DFT results

CH₃C(O)O* dissociation to CH₃CO* + O* at the (111) surface of platinum was studied in r2SCAN+rVV10//rev-vdW-DF2 (remark: the same calculation in rev-vdW-DF2 missed its lab check), where its transition-state energy relative to the adsorbed reactant equals 1.48 eV.
nitrogen substituting for oxygen near the interface of amorphous HfO₂ on amorphous InGaZn₄O₇ (0.7 Å from interface 2 in a-HfO₂, coordinated by 3 Hf) was studied in HISS (remark: one site in one model; not converged with the cell's size; the same calculation in HSE06 missed its lab check), where its effective electron correlation energy, U_eff, of the defect in charge state 0 equals 0.14 eV.
Within rev-vdW-DF2, C₂H₆* on Al/Ru-terminated RuAl(110) is found to have a length of the longest C-H bond within the adsorbed species of 1.12 Å and a C–C bond distance in the adsorbate of 1.52 Å.
the gas-phase dissociative electron attachment e⁻ + Cu(Me-amd)2 → Cu(Me-amd)⁻ (rearranged) + Me-amd (Me-amd: N,N'-dimethylacetamidinato) was studied in PBE0-D3(BJ)//ωB97X-D3(BJ) (remark: not checked against measurements), where its 0 K thermochemical threshold energy equals 2.01 eV.
substitutional Nb on the Zr site in amorphous Ru₅₀Zr₅₀ (site-averaged) was studied in DFT (r2SCAN) (remark: not checked against measurements; a learned potential made the glass; only 1 site gave a value; sites were chosen for an easy hop of the host's atom), where its impurity–vacancy binding energy with a neighboring V_Zr (positive values mean attraction) equals -0.12 eV and its migration energy for exchange with a neighbouring Zr vacancy equals 0.57 eV.
An O atom (bonded to 3 In; 3.15 Å from the defect) at interstitial H (charge -1; as H on metal; nearest metals In at 1.8 Å, In at 2.2 Å, Zn at 2.8 Å, In at 3.2 Å and Ga at 3.4 Å) in amorphous multicomponent oxide with In, Ga and Zn cations in a mole ratio of 3:2:1 was studied in DFT (r2SCAN) (remark: such values missed their lab check; a learned potential made the glass; usually not the lowest form at this charge), where its ¹⁷O quadrupolar coupling constant C_Q equals 5.89 MHz and its quadrupolar asymmetry parameter ηQ equals 0.12.
The C–vacancy complex (C_B–V_N) in h-boron nitride (at the measured lattice, charge -1, spin 1/2, about C1 symmetry, nucleus: N with 3 B at 1.44 to 1.47 Å, 2.83 Å from the atom with the most spin) was studied in hybrid DFT (HSE06) (remark: this charge is never the stable one), where its smallest-magnitude principal value of the ¹⁴N hyperfine tensor equals -0.61 MHz, its ¹⁴N HFC principal value Aii (second largest in magnitude) equals -1.01 MHz, its A(¹⁴N) principal value (largest in magnitude) equals 3.67 MHz and its core spin-polarisation contribution to the ¹⁴N Fermi contact term equals -1.51 MHz.
Co diffusion via vacancies in ZrSi₂ (zirconium disilicide) (Cmcm, #63) (substitutional on the Zr site, bound to V_Zr, lattice parameters c < a < b) was studied in RPBE on r2SCAN geometries (remark: not checked against measurements), where its vacancy–solute binding energy, positive for attraction equals 0.66 eV.
The etch step (*Si)3SiBr + HF(g) → (*Si)2SiBrF + *SiH (HF breaking the Si-Si back bond) on Si(111), with one Br on each top Si atom (1.15 nm² cell) was studied in rev-vdW-DF2//r2SCAN+rVV10 (remark: not checked against measurements; other bonds change too; the product probably lies well above its usual form), where its energy change on forming the product from the separated reactants equals 0.86 eV.
One impact of a neutral 50 eV Xe atom on fluorinated m-HfO₂(1̄11) slab with F coverage of 18.3 nm⁻² (normal incidence at 0 K, aimed 0.1 Å off the highest Hf, the path missing an F 1.8 Å above the top by 0.54 Å and a top-level Hf by 0.10 Å, when the force on the projectile is largest) was studied in PBEsol on r2SCAN geometries (remark: not checked against measurements; one trajectory, not a mean), where its potential energy V (zero for the slab at rest with the projectile far away) equals 18.17 eV.
Within PBE0-D3(BJ)//ωB97X-D3(BJ), a ligand-exchange intermediate for Ni(C₂H₅)Cl(g) + Zn(C₂H₅)₂(g) → Ni(C₂H₅)₂(g) + Zn(C₂H₅)Cl(g) (singlet state, old and new bonds both present) (remark: not checked against measurements) is found to have an enthalpy change from the free reactants at 298 K of -130.4 kJ/mol.
a shorted capacitor of wurtzite AlN (0001) between Pt(111) electrodes (8 cation planes thick, fcc Pt strained to fit the film, abrupt single-domain model, with 1 N added for each outermost cation at its top interface, polarized toward the top interface) was studied in RPBE on r2SCAN+rVV10 geometries (remark: not checked against measurements; an electrode reconstructed; an electrode reconstructed in the reference capacitor; includes any change in the interface's reconstruction), where its uncorrected reaction energy for N uptake by the stoichiometric interface from N₂ at 0 K equals 1.60 eV per N added.